Within ωB97X-D3(BJ), gaseous LaCp2(SH)⁺ (doublet, cation of: bis(cyclopentadienyl)(sulfanyl)lanthanum) is found to have a minimum La–C distance between central atom and ligand of 2.699 Å, a center-to-ligand d_max(La–C) of 2.836 Å, a La–S interatomic distance of 2.798 Å, a Cg–La–Cg angle (Cg = Cp ring centroid) of 128 °, a ∠(Cp–La–S)_min of 84 ° and a Cp-La-S angle (max.) of 102 °.